formula & space group & method & E(VB) − E(VB−1) [eV] \\
\hline
NpK$_5$S$_6$ & C2/m & r²SCAN+rVV10 & 0.02 \\
TlLu(SeO4)2 & P-3m1 & r2SCAN & 0.00 \\
ordered Sc$_{0.125}$Al$_{0.875}$N & Cm & r2SCAN & 0.03 \\
TmRbO$_2$ & R$\bar{3}$m & r2SCAN & 0.00 \\
LiTl3Zr3S8 & R-3m & r2SCAN & 0.34 \\
DyBi2O4I & P4/mmm & r2SCAN & 0.20 \\
Pt$_2$La$_2$O$_7$ & Fd$\bar{3}$m & r2SCAN & 0.00 \\
CaOHBr & P6$_3$mc & r2SCAN & 0.00 \\
AuMgLaP$_2$ & P3m1 & r2SCAN & 0.00 \\
NaLiCeS3 & P21/m & r2SCAN & 0.12 \\
Na2BeB2O5 & C2/c & r2SCAN & 0.00 \\
NbBa$_3$LiO$_6$ & R$\bar{3}$c & r2SCAN & 0.00 \\